Computed values

Crystal  Space group  Case  Functional  Remark  Result
Ba<sub>3</sub>AlO  #221  -  DFT-PBEsol  without LO-TO splitting  highest optical phonon frequency at Γ 154 cm^-1
Ba<sub>2</sub>RuInO<sub>6</sub>  #225  ε<sub>biax</sub> = +1.5% in the (111) plane  DFT-r2SCAN  not the ground state  softest optical mode frequency at q = 0 (negative if unstable) 50.65 cm^-1